Relaxed structures from a DFT study of these cases:
- C on N's site with added H near the interface of Si3N4 on the polar faces of GaN
- C on N's site near the interface of Si3N4 on the polar faces of GaN

They can include metastable forms and reference structures, such as a clean host or a free molecule. Learned potentials proposed many of the starting structures, and made any amorphous part.

A periodic cell (CGa75H22N145Si50), relaxed in r2SCAN:
293
Lattice="11.4786 0 0 -0.4415 11.4701 0 -0.2932 -0.2245 23.9293" pbc="T T T"
H 7.242 10.304 0.021
N 10.162 1.232 0.443
N 0.034 6.629 0.544
N 9.183 4.404 0.686
N 1.688 0.434 0.835
N 6.994 1.966 0.79
N 3.838 2.715 0.841
N 0.762 3.566 0.838
N 6.132 4.98 0.763
N 2.169 8.857 0.826
N 10.542 9.636 0.777
N 4.302 11.093 0.785
N 3.058 5.776 0.855
N 8.305 7.355 0.924
N 5.265 8.079 0.888
N 7.419 10.405 1.009
Ga 8.738 2.498 1.253
Ga 10.136 7.842 1.346
Ga 9.235 10.972 1.314
Ga 6.53 0.275 1.448
Ga 0.405 1.678 1.361
Ga 5.693 3.17 1.409
Ga 10.951 4.874 1.42
Ga 4.751 6.262 1.41
Ga 1.788 7.03 1.363
Ga 0.845 10.184 1.383
Ga 3.372 0.903 1.459
Ga 2.585 4.088 1.466
Ga 7.846 5.561 1.459
Ga 3.918 9.338 1.491
Ga 6.999 8.615 1.554
N 0.36 1.742 3.336
N 8.8 2.503 3.266
N 10.972 4.831 3.336
N 1.7 7.091 3.346
N 10.112 7.848 3.304
N 9.225 10.94 3.289
N 6.535 0.199 3.397
N 3.476 0.949 3.406
N 5.657 3.259 3.366
N 2.574 4.004 3.407
N 7.878 5.548 3.375
N 4.817 6.317 3.377
N 3.912 9.366 3.408
N 0.821 10.125 3.355
N 7.005 8.614 3.456
Ga 1.685 0.45 3.99
Ga 10.096 1.236 3.991
Ga 7.016 1.996 3.96
Ga 3.904 2.736 4.029
Ga 0.808 3.51 4
Ga 9.216 4.266 3.978
Ga 6.104 5.03 4.015
Ga 3.029 5.808 3.985
Ga -0.045 6.602 4.01
Ga 8.356 7.336 4.008
Ga 2.126 8.863 4.021
Ga 10.536 9.65 3.969
Ga 7.461 10.43 3.999
Ga 5.231 8.083 4.051
Ga 4.347 11.157 4.055
N 7.013 1.988 5.928
N 9.226 4.271 5.925
N 3.03 5.806 5.948
N 8.351 7.345 5.942
N 10.537 9.653 5.923
N 7.462 10.42 5.946
N 1.694 0.458 5.961
N 10.101 1.223 5.954
N 3.907 2.744 5.979
N 0.818 3.51 5.955
N 6.117 5.032 5.953
N -0.053 6.579 5.951
N 5.228 8.095 5.98
N 2.135 8.876 5.969
N 4.348 11.159 5.998
Ga 7.892 5.551 6.549
Ga 6.567 0.207 6.596
Ga 3.452 0.966 6.621
Ga 0.386 1.732 6.625
Ga 8.77 2.491 6.582
Ga 5.68 3.245 6.59
Ga 2.584 4.027 6.603
Ga 10.987 4.791 6.587
Ga 4.793 6.302 6.599
Ga 1.72 7.086 6.596
Ga 10.116 7.879 6.582
Ga 7.008 8.628 6.559
Ga 3.902 9.369 6.613
Ga 0.814 10.151 6.622
Ga 9.222 10.908 6.608
N 8.767 2.49 8.535
N 5.673 3.234 8.542
N 11.004 4.793 8.542
N 7.89 5.552 8.472
N 4.803 6.291 8.548
N 1.733 7.088 8.538
N 10.14 7.91 8.51
N 6.995 8.639 8.482
N 6.554 0.195 8.556
N 3.452 0.97 8.578
N 0.398 1.73 8.601
N 2.588 4.025 8.564
N 3.9 9.357 8.553
N 0.828 10.154 8.595
N 9.223 10.905 8.57
Ga 9.214 4.298 9.111
Ga 6.145 5.017 9.142
Ga -0.046 6.611 9.138
Ga 8.35 7.367 9.117
Ga 5.256 8.087 9.143
Ga 10.094 1.222 9.194
Ga 7.001 1.975 9.185
Ga 3.905 2.752 9.213
Ga 0.842 3.519 9.24
Ga 3.031 5.808 9.207
Ga 2.142 8.861 9.223
Ga 7.448 10.388 9.185
Ga 4.327 11.142 9.17
Ga 1.715 0.445 9.287
Ga 10.554 9.668 9.28
N 9.222 4.3 11.048
C 8.37 7.396 11.028
N 10.076 1.237 11.139
N 6.155 4.961 11.107
N -0.015 6.634 11.062
N 5.238 8.058 11.086
N 4.278 11.1 11.111
N 6.996 1.957 11.159
N 3.899 2.758 11.176
N 0.84 3.533 11.245
N 3.041 5.808 11.162
N 2.149 8.839 11.186
N 7.423 10.418 11.153
N 1.733 0.441 11.281
N 10.589 9.758 11.323
Ga 10.971 4.878 11.627
Ga 7.913 5.64 11.575
Ga 6.48 0.152 11.714
Ga 8.778 2.545 11.692
Ga 4.841 6.255 11.701
Ga 10.094 7.9 11.712
Ga 7.023 8.58 11.688
Ga 3.934 9.286 11.741
Ga 5.673 3.211 11.765
Ga 1.698 7.053 11.821
Ga 9.135 10.984 11.839
Ga 3.504 0.969 11.853
Ga 0.358 1.717 11.855
Ga 2.614 4.061 11.919
Ga 0.934 10.111 12.009
H 0.2 1.544 13.394
N 6.082 -0.049 13.543
H 3.847 1.144 13.459
N 8.914 2.944 13.559
N 10.749 5.217 13.577
N 5.123 6.071 13.621
N 10.012 7.826 13.644
N 6.972 8.31 13.629
N 8.065 5.789 13.683
N 2.952 4.298 13.803
N 1.401 7.116 13.753
N 4.047 8.657 13.755
N 9.007 -0.012 13.945
N 5.566 3.122 13.861
H 7.088 5.593 13.932
H -0.062 4.541 13.995
N 1.568 9.81 13.973
H 6.545 3.314 14.099
Si 9.175 4.536 14.098
H 4.254 9.6 14.124
Si 8.425 7.539 14.166
Si 5.487 7.63 14.216
Si -0.216 6.844 14.28
H 0.434 2.666 14.443
Si 4.556 4.632 14.362
Si 5.536 1.288 14.543
Si 2.374 8.33 14.497
H 9.308 10.959 14.484
Si 6.937 11.159 14.618
Si 8.806 1.692 14.716
N 0.534 3.416 15.136
N 7.217 1.361 15.26
Si 2.165 3.909 15.265
Si 0.886 10.592 15.26
N 1.498 0.804 15.505
N 10.661 10.628 15.69
N 3.348 2.729 15.844
N 9.195 4.323 15.764
N 4.625 0.435 15.905
N 10.081 1.83 15.908
N 5.688 7.639 15.928
N 8.473 7.889 15.875
N 6.57 10.169 15.939
N -0.392 6.781 16.027
N 4.71 4.816 16.092
Si 10.61 3.446 16.183
N 2.796 8.035 16.186
Si -0.124 0.791 16.284
Si 2.998 1.167 16.282
H 9.072 5.129 16.364
N 1.951 5.249 16.404
Si 7.025 8.592 16.46
Si 9.81 7.588 16.916
Si 4.366 7.919 16.921
N 1.289 10.033 16.906
Si 5.255 10.859 16.927
Si 4.525 3.322 16.98
H 6.4 2.034 17.053
Si 3.447 5.381 17.211
Si 0.5 5.743 17.163
Si -0.363 10.194 17.313
N 4.241 9.568 17.548
N 11.07 4.198 17.619
Si 2.504 9.163 17.615
N 5.681 2.338 17.715
H 6.808 6.04 17.842
N 2.578 1.345 17.93
N -0.156 0.313 18.009
N 10.311 8.91 17.959
N 9.392 6.429 18.093
N 4.061 6.684 18.112
N 6.849 0.112 18.179
N 3.49 3.987 18.199
N 7.083 8.759 18.168
H 2.041 0.601 18.349
N 0.602 6.736 18.597
H 8.727 2.131 18.673
Si 7.921 5.984 18.802
Si 2.663 2.721 18.942
Si 7.366 10.354 18.892
N 9.635 2.197 19.127
Si 10.055 3.876 19.06
Si 5.907 1.265 19.155
N 8.35 4.418 19.337
N 2.098 8.842 19.347
Si 10.356 0.678 19.429
Si 10.563 6.503 19.381
N 8.974 10.664 19.514
Si 6.498 8.118 19.733
Si 10.107 9.29 19.661
Si 4.274 6.266 19.836
N 4.971 -0.074 19.956
N 1.289 3.019 19.968
Si 1.602 7.259 19.953
N 3.806 2.291 20.124
N 10.922 4.967 20.081
N 5.425 4.892 20.169
N 2.562 5.849 20.279
N 7.495 6.852 20.256
N 9.895 7.761 20.325
N 4.89 7.915 20.283
N 6.634 9.748 20.327
N 6.395 2.466 20.367
Si 7.112 4.028 20.441
N 2.137 0.311 20.512
Si 1.12 4.644 20.619
N -0.033 9.882 20.617
Si 1.713 10.057 20.596
Si 3.77 0.732 20.802
Si 4.891 3.359 20.758
Si 4.776 9.731 20.813
N 10.984 0.929 21.141
Si 1.125 1.59 21.06
H -0.392 10.698 21.129
Si 8.692 7.364 21.48
H 0.163 8.226 21.53
N 0.702 7.36 21.568
N 3.133 9.871 21.685
Si 7.256 10.091 21.926
N 8.359 0.282 22.152
N 7.362 4.294 22.176
N 0.77 4.823 22.326
N 8.202 8.742 22.323
N 4.514 3.631 22.415
N 9.545 6.02 22.367
N 5.525 10.142 22.412
H 7.562 0.818 22.517
N 4.075 0.935 22.476
Si 9.8 1.254 22.508
N 1.673 2.296 22.54
N 10.119 3.029 22.521
H 5.495 6.114 22.562
Si -0.164 6.232 22.657
Si 8.968 4.39 22.841
Si 5.785 4.717 22.946
Si 0.379 3.347 23.048
Si 4.048 10.825 22.968
Si 3.426 2.401 23.051
H 1.936 8.631 23.733
H 10.179 9.397 23.686
H 7.957 7.283 23.843
H 5.008 7.911 23.798

A periodic cell (CGa75H22N145Si50), relaxed in r2SCAN:
293
Lattice="11.4786 0 0 -0.4415 11.4701 0 -0.2932 -0.2245 23.9293" pbc="T T T"
H 7.24 10.307 0.019
N 10.16 1.23 0.44
N 0.032 6.629 0.543
N 9.183 4.403 0.684
N 1.685 0.433 0.834
N 6.992 1.966 0.787
N 3.837 2.714 0.839
N 0.761 3.565 0.837
N 6.13 4.98 0.761
N 2.167 8.857 0.826
N 10.539 9.636 0.777
N 4.301 11.093 0.782
N 3.055 5.776 0.853
N 8.303 7.356 0.922
N 5.263 8.08 0.886
N 7.416 10.406 1.007
Ga 8.735 2.498 1.252
Ga 10.134 7.842 1.346
Ga 9.232 10.972 1.314
Ga 6.529 0.276 1.447
Ga 0.403 1.677 1.361
Ga 5.692 3.171 1.407
Ga 10.95 4.874 1.419
Ga 4.749 6.263 1.409
Ga 1.786 7.03 1.364
Ga 0.842 10.184 1.384
Ga 3.37 0.902 1.457
Ga 2.583 4.088 1.465
Ga 7.845 5.561 1.457
Ga 3.916 9.338 1.49
Ga 6.997 8.616 1.553
N 0.356 1.743 3.335
N 8.796 2.505 3.264
N 10.969 4.834 3.335
N 1.696 7.092 3.346
N 10.108 7.849 3.304
N 9.221 10.941 3.289
N 6.532 0.201 3.396
N 3.473 0.951 3.404
N 5.654 3.261 3.363
N 2.571 4.005 3.405
N 7.875 5.55 3.373
N 4.814 6.318 3.375
N 3.908 9.367 3.406
N 0.817 10.126 3.355
N 7.001 8.616 3.454
Ga 1.681 0.452 3.989
Ga 10.091 1.238 3.991
Ga 7.012 1.999 3.96
Ga 3.901 2.737 4.027
Ga 0.804 3.512 3.998
Ga 9.212 4.268 3.977
Ga 6.1 5.032 4.014
Ga 3.026 5.81 3.984
Ga -0.049 6.603 4.011
Ga 8.352 7.338 4.009
Ga 2.122 8.864 4.02
Ga 10.532 9.651 3.97
Ga 7.457 10.431 4
Ga 5.228 8.085 4.05
Ga 4.344 11.159 4.054
N 7.008 1.992 5.927
N 9.22 4.275 5.923
N 6.113 5.036 5.95
N 3.025 5.809 5.946
N 8.346 7.348 5.942
N 10.531 9.655 5.926
N 7.457 10.422 5.946
N 1.689 0.461 5.96
N 10.094 1.227 5.954
N 3.903 2.747 5.976
N 0.811 3.514 5.953
N -0.06 6.583 5.952
N 5.224 8.098 5.979
N 2.131 8.88 5.968
N 4.344 11.163 5.995
Ga 6.562 0.212 6.596
Ga 3.449 0.97 6.619
Ga 0.381 1.736 6.622
Ga 8.764 2.498 6.584
Ga 5.676 3.25 6.591
Ga 2.579 4.029 6.6
Ga 10.98 4.793 6.589
Ga 7.886 5.555 6.551
Ga 4.789 6.305 6.6
Ga 1.715 7.089 6.593
Ga 10.108 7.881 6.586
Ga 7.004 8.63 6.561
Ga 3.898 9.373 6.611
Ga 0.809 10.154 6.62
Ga 9.216 10.913 6.607
N 8.761 2.5 8.535
N 5.669 3.243 8.542
N 10.995 4.797 8.544
N 7.881 5.558 8.47
N 4.797 6.295 8.546
N 1.726 7.093 8.535
N 10.131 7.912 8.518
N 6.99 8.641 8.485
N 6.549 0.202 8.556
N 3.448 0.975 8.573
N 0.391 1.734 8.596
N 2.58 4.026 8.559
N 3.895 9.363 8.55
N 0.822 10.157 8.595
N 9.216 10.912 8.572
Ga 9.2 4.311 9.126
Ga -0.05 6.61 9.133
Ga 8.335 7.361 9.129
Ga 5.249 8.091 9.143
Ga 10.087 1.234 9.19
Ga 6.995 1.984 9.186
Ga 3.902 2.758 9.212
Ga 0.836 3.522 9.239
Ga 6.142 5.025 9.158
Ga 3.025 5.807 9.198
Ga 2.14 8.864 9.218
Ga 7.438 10.392 9.185
Ga 4.322 11.148 9.17
Ga 1.711 0.453 9.279
Ga 10.547 9.676 9.269
C 8.352 7.386 11.04
N 10.07 1.247 11.133
N 9.206 4.318 11.054
N 6.139 4.973 11.113
N 3.024 5.806 11.147
N -0.02 6.636 11.066
N 5.231 8.066 11.082
N 4.272 11.107 11.11
N 6.991 1.969 11.158
N 3.894 2.762 11.17
N 0.832 3.534 11.242
N 2.148 8.842 11.184
N 7.412 10.426 11.154
N 1.727 0.446 11.268
N 10.579 9.759 11.345
Ga 10.957 4.873 11.627
Ga 10.085 7.896 11.645
Ga 6.471 0.168 11.713
Ga 8.773 2.562 11.695
Ga 7.882 5.644 11.687
Ga 4.82 6.263 11.7
Ga 7.015 8.585 11.693
Ga 3.935 9.296 11.742
Ga 5.666 3.225 11.769
Ga 1.702 7.054 11.809
Ga 9.118 11.005 11.828
Ga 3.497 0.979 11.856
Ga 0.351 1.72 11.85
Ga 2.609 4.06 11.918
Ga 0.942 10.124 11.989
H 0.206 1.524 13.389
N 6.086 -0.014 13.547
H 3.798 1.137 13.451
N 8.941 2.955 13.555
N 10.787 5.216 13.584
N 5.016 6.111 13.607
N 6.965 8.314 13.63
N 8.105 5.788 13.657
N 10.034 7.849 13.682
N 2.951 4.278 13.799
N 1.429 7.114 13.753
N 4.055 8.69 13.757
N 9.007 0 13.936
N 5.571 3.137 13.864
H -0.022 4.534 13.991
H 10.235 8.791 14.027
N 1.55 9.793 13.968
H 6.544 3.374 14.088
Si 9.146 4.567 14.094
H 4.265 9.632 14.125
Si 8.327 7.4 14.171
Si 5.482 7.622 14.206
Si -0.143 6.763 14.308
H 0.441 2.657 14.439
Si 4.558 4.653 14.352
Si 2.4 8.337 14.495
H 9.307 10.994 14.489
Si 5.565 1.322 14.56
Si 6.941 11.173 14.618
Si 8.814 1.714 14.71
N 0.545 3.401 15.136
N 7.233 1.374 15.274
Si 2.175 3.896 15.262
Si 0.91 10.591 15.264
N 1.508 0.798 15.51
N 10.674 10.606 15.67
N 3.359 2.726 15.848
N 9.211 4.316 15.759
N 4.639 0.442 15.908
N 10.09 1.82 15.904
N 5.694 7.64 15.921
N 8.48 7.877 15.857
N 6.581 10.175 15.935
N -0.38 6.77 16.033
N 4.705 4.822 16.087
Si 10.618 3.44 16.175
N 2.805 8.033 16.183
Si -0.118 0.781 16.275
Si 3.011 1.167 16.286
H 9.05 5.099 16.378
N 1.95 5.243 16.399
Si 7.032 8.593 16.447
Si 9.804 7.569 16.915
Si 4.377 7.917 16.917
N 1.295 10.024 16.907
Si 5.263 10.86 16.926
Si 4.534 3.329 16.979
H 6.413 2.045 17.06
Si 3.448 5.383 17.204
Si 0.507 5.724 17.178
Si -0.358 10.179 17.306
N 4.249 9.567 17.544
N 11.078 4.186 17.619
Si 2.514 9.158 17.617
N 5.688 2.346 17.719
H 6.811 6.032 17.838
N 2.579 1.343 17.931
N 10.308 8.898 17.947
N -0.157 0.297 17.995
N 9.395 6.416 18.093
N 4.061 6.684 18.11
N 6.853 0.113 18.179
N 3.492 3.99 18.197
N 7.089 8.758 18.158
H 2.042 0.6 18.35
H 8.741 2.121 18.645
N 0.605 6.73 18.601
Si 7.921 5.974 18.801
Si 2.668 2.721 18.938
Si 7.369 10.351 18.887
N 9.639 2.187 19.118
Si 10.059 3.867 19.059
Si 5.909 1.265 19.155
N 8.353 4.409 19.339
N 2.104 8.836 19.345
Si 10.359 0.669 19.422
Si 10.565 6.494 19.383
N 8.978 10.656 19.507
Si 6.501 8.115 19.725
Si 10.108 9.283 19.654
Si 4.277 6.263 19.833
N 4.973 -0.077 19.953
N 1.295 3.016 19.967
Si 1.606 7.255 19.955
N 3.812 2.288 20.118
N 10.925 4.959 20.08
N 5.428 4.888 20.166
N 2.566 5.847 20.28
N 7.497 6.848 20.25
N 9.897 7.756 20.322
N 4.894 7.912 20.278
N 6.637 9.744 20.322
N 6.398 2.461 20.372
Si 7.115 4.022 20.442
N 2.139 0.308 20.51
Si 1.124 4.64 20.621
N -0.031 9.878 20.604
Si 1.716 10.053 20.592
Si 3.773 0.73 20.798
Si 4.893 3.356 20.757
Si 4.778 9.727 20.809
N 10.986 0.925 21.134
Si 1.127 1.588 21.058
H -0.391 10.694 21.118
Si 8.692 7.36 21.477
H 0.163 8.223 21.527
N 0.703 7.358 21.567
N 3.135 9.867 21.682
Si 7.258 10.087 21.921
N 8.361 0.278 22.146
N 7.362 4.293 22.176
N 0.771 4.821 22.326
N 8.204 8.738 22.319
N 4.513 3.63 22.413
N 9.546 6.017 22.364
N 5.527 10.14 22.407
H 7.562 0.816 22.505
N 4.075 0.933 22.473
Si 9.801 1.251 22.504
N 1.673 2.293 22.538
N 10.119 3.026 22.517
H 5.493 6.113 22.558
Si -0.164 6.23 22.657
Si 8.968 4.387 22.84
Si 5.784 4.717 22.944
Si 3.426 2.4 23.049
Si 0.378 3.344 23.047
Si 4.049 10.823 22.964
H 1.932 8.631 23.733
H 10.176 9.397 23.685
H 7.955 7.285 23.841
H 5.007 7.911 23.796

A periodic cell (CGa75H22N145Si50), relaxed in r2SCAN:
293
Lattice="11.4786 0 0 -0.4415 11.4701 0 -0.2932 -0.2245 23.9293" pbc="T T T"
H 7.22 10.317 0.015
N 10.155 1.231 0.44
N 0.027 6.626 0.544
N 9.179 4.401 0.682
N 1.679 0.432 0.838
N 6.987 1.965 0.79
N 3.832 2.713 0.837
N 0.757 3.562 0.834
N 6.124 4.979 0.758
N 2.158 8.856 0.822
N 10.531 9.634 0.776
N 4.296 11.092 0.78
N 3.049 5.774 0.857
N 8.295 7.354 0.921
N 5.252 8.079 0.881
N 7.408 10.407 1.003
Ga 8.732 2.495 1.244
Ga 10.127 7.838 1.337
Ga 9.223 10.973 1.302
Ga 6.519 0.276 1.444
Ga 3.365 0.901 1.45
Ga 0.396 1.677 1.356
Ga 5.685 3.17 1.4
Ga 10.945 4.87 1.411
Ga 7.838 5.556 1.446
Ga 4.744 6.26 1.401
Ga 1.779 7.028 1.357
Ga 0.834 10.182 1.376
Ga 2.577 4.083 1.46
Ga 6.986 8.618 1.539
Ga 3.906 9.339 1.484
N 0.347 1.739 3.335
N 8.789 2.499 3.262
N 10.961 4.826 3.33
N 1.688 7.089 3.344
N 10.096 7.844 3.305
N 9.211 10.939 3.283
N 6.522 0.197 3.395
N 3.464 0.947 3.401
N 5.644 3.255 3.359
N 2.562 4.001 3.403
N 7.864 5.54 3.366
N 4.805 6.315 3.37
N 6.986 8.616 3.446
N 3.895 9.365 3.403
N 0.807 10.123 3.353
Ga 1.674 0.45 3.982
Ga 10.083 1.234 3.989
Ga 7.004 1.995 3.954
Ga 3.893 2.732 4.023
Ga 0.797 3.505 3.995
Ga 9.205 4.261 3.968
Ga 6.087 5.025 4.004
Ga 3.018 5.804 3.977
Ga -0.054 6.592 3.994
Ga 8.328 7.33 3.977
Ga 5.212 8.082 4.041
Ga 2.11 8.861 4.018
Ga 10.521 9.653 3.955
Ga 7.448 10.431 3.992
Ga 4.335 11.156 4.051
N 7 1.986 5.924
N 9.212 4.267 5.917
N 6.096 5.026 5.942
N 3.014 5.802 5.943
N -0.075 6.572 5.944
N 8.299 7.332 5.923
N 10.514 9.642 5.92
N 7.449 10.419 5.943
N 1.679 0.457 5.958
N 10.087 1.217 5.955
N 3.893 2.74 5.973
N 0.804 3.507 5.951
N 5.203 8.094 5.972
N 2.112 8.874 5.971
N 4.335 11.157 5.993
Ga 7.866 5.53 6.531
Ga 10.048 7.849 6.467
Ga 6.974 8.636 6.543
Ga 6.552 0.209 6.597
Ga 3.441 0.965 6.62
Ga 0.372 1.731 6.627
Ga 8.756 2.488 6.583
Ga 5.665 3.24 6.588
Ga 2.571 4.021 6.602
Ga 10.972 4.78 6.587
Ga 4.778 6.299 6.595
Ga 1.709 7.078 6.592
Ga 3.881 9.371 6.61
Ga 0.798 10.161 6.617
Ga 9.207 10.907 6.614
H -0.252 8.34 8.095
N 7.886 5.555 8.45
N 8.753 2.503 8.533
N 5.667 3.238 8.536
N 10.992 4.772 8.539
N 4.803 6.293 8.54
N 1.729 7.083 8.539
N 10.339 7.974 8.468
N 6.985 8.648 8.467
N 3.886 9.362 8.548
N 6.544 0.197 8.555
N 3.448 0.972 8.572
N 0.386 1.724 8.599
N 2.578 4.021 8.56
N 0.807 10.152 8.605
N 9.204 10.92 8.579
Ga 9.2 4.302 9.142
Ga 8.2 7.325 9.15
Ga 5.227 8.092 9.148
Ga 10.076 1.247 9.208
Ga 6.99 1.98 9.194
Ga 3.901 2.754 9.222
Ga 6.132 5.011 9.164
Ga 3.035 5.799 9.208
Ga -0.001 6.516 9.204
Ga 2.141 8.862 9.247
Ga 7.433 10.401 9.206
Ga 4.318 11.146 9.182
Ga 1.719 0.453 9.292
Ga 0.84 3.502 9.255
Ga 10.536 9.802 9.409
C 8.391 7.397 11.011
N 10.066 1.242 11.145
N 9.213 4.316 11.056
N 6.151 4.975 11.108
N 3.031 5.802 11.149
N -0.013 6.621 11.091
N 5.241 8.064 11.078
N 4.275 11.102 11.114
N 6.992 1.969 11.157
N 3.901 2.759 11.172
N 0.837 3.526 11.247
N 2.151 8.838 11.196
N 7.419 10.429 11.163
N 1.727 0.436 11.267
N 10.579 9.778 11.376
Ga 6.471 0.169 11.722
Ga 8.774 2.563 11.71
Ga 10.961 4.862 11.679
Ga 7.9 5.651 11.711
Ga 4.828 6.259 11.706
Ga 10.1 7.898 11.747
Ga 7.032 8.584 11.703
Ga 5.672 3.225 11.779
Ga 1.707 7.047 11.841
Ga 3.942 9.29 11.764
Ga 3.494 0.973 11.871
Ga 0.354 1.71 11.86
Ga 2.615 4.056 11.929
Ga 9.111 11.01 11.905
Ga 0.951 10.118 12.041
H 3.743 1.119 13.448
H 0.21 1.512 13.396
N 6.102 0.002 13.555
N 8.944 2.949 13.563
N 10.795 5.197 13.603
N 5.022 6.107 13.605
N 6.989 8.305 13.617
N 8.079 5.776 13.657
N 10.022 7.829 13.657
N 2.96 4.275 13.804
N 1.418 7.121 13.758
N 4.068 8.683 13.755
N 9.028 -0.012 13.943
N 5.585 3.133 13.872
H -0.015 4.53 14.022
N 1.581 9.814 13.973
H 6.559 3.384 14.086
Si 9.145 4.574 14.097
Si 8.412 7.424 14.149
H 4.271 9.62 14.138
Si 5.51 7.614 14.203
Si -0.208 6.836 14.28
Si 4.567 4.653 14.359
H 0.454 2.653 14.46
Si 2.397 8.332 14.494
H 9.325 10.958 14.492
Si 5.609 1.33 14.589
Si 6.958 11.161 14.622
Si 8.837 1.711 14.722
N 0.559 3.391 15.16
N 7.261 1.363 15.292
Si 2.183 3.901 15.27
Si 0.9 10.591 15.263
N 1.524 0.799 15.512
N 10.675 10.636 15.687
N 9.208 4.316 15.764
N 4.661 0.452 15.912
N 10.102 1.828 15.916
N 3.373 2.731 15.852
N 5.698 7.64 15.918
N 8.478 7.856 15.865
N 6.591 10.167 15.936
N -0.377 6.779 16.03
N 4.715 4.827 16.092
Si 10.62 3.452 16.181
N 2.81 8.036 16.183
Si -0.098 0.797 16.288
Si 3.025 1.17 16.283
H 9.05 5.108 16.374
N 1.959 5.247 16.404
Si 7.045 8.579 16.445
Si 9.811 7.577 16.903
Si 4.382 7.921 16.912
N 1.294 10.023 16.906
Si 5.275 10.857 16.926
Si 4.544 3.335 16.984
H 6.43 2.054 17.071
Si 3.454 5.387 17.207
Si 0.508 5.742 17.163
Si -0.359 10.189 17.307
N 4.253 9.571 17.543
N 11.082 4.198 17.623
Si 2.517 9.161 17.611
N 5.702 2.354 17.725
H 6.814 6.037 17.841
N 2.596 1.344 17.932
N -0.14 0.308 18.012
N 10.311 8.906 17.951
N 9.402 6.427 18.096
N 4.069 6.689 18.111
N 6.861 0.113 18.18
N 3.502 3.994 18.203
N 7.09 8.758 18.159
H 2.047 0.604 18.343
N 0.611 6.735 18.601
H 8.746 2.128 18.65
Si 7.93 5.982 18.798
Si 2.673 2.724 18.937
Si 7.376 10.35 18.886
N 9.642 2.195 19.127
Si 10.064 3.876 19.056
Si 5.92 1.265 19.155
N 8.356 4.416 19.339
N 2.111 8.841 19.345
Si 10.363 0.675 19.422
Si 10.57 6.502 19.379
N 8.982 10.661 19.512
Si 6.505 8.116 19.723
Si 10.115 9.287 19.652
Si 4.28 6.268 19.831
N 4.98 -0.073 19.956
N 1.298 3.019 19.966
Si 1.61 7.259 19.951
N 3.81 2.294 20.126
N 10.928 4.967 20.084
N 5.431 4.893 20.173
N 2.57 5.851 20.283
N 7.5 6.851 20.252
N 9.903 7.761 20.327
N 4.898 7.915 20.281
N 6.641 9.745 20.323
N 6.4 2.464 20.375
Si 7.116 4.029 20.437
N 2.143 0.31 20.511
Si 1.126 4.645 20.616
N -0.025 9.879 20.61
Si 1.72 10.055 20.59
Si 3.777 0.733 20.797
Si 4.896 3.359 20.757
Si 4.783 9.728 20.807
N 10.99 0.928 21.139
Si 1.131 1.59 21.054
H -0.385 10.694 21.123
Si 8.695 7.364 21.474
H 0.168 8.227 21.531
N 0.708 7.361 21.572
N 3.139 9.868 21.684
Si 7.262 10.087 21.919
N 8.363 0.279 22.146
N 7.362 4.295 22.176
N 0.774 4.823 22.326
N 8.206 8.738 22.327
N 4.513 3.633 22.415
N 9.546 6.019 22.367
N 5.532 10.142 22.41
H 7.561 0.819 22.493
N 4.077 0.934 22.474
Si 9.802 1.254 22.495
N 1.673 2.293 22.538
N 10.119 3.028 22.519
H 5.495 6.119 22.562
Si -0.163 6.231 22.649
Si 8.967 4.39 22.835
Si 5.784 4.72 22.937
Si 3.425 2.401 23.044
Si 0.378 3.345 23.041
Si 4.05 10.823 22.959
H 1.923 8.628 23.729
H 10.166 9.391 23.684
H 7.951 7.287 23.839
H 4.992 7.911 23.79
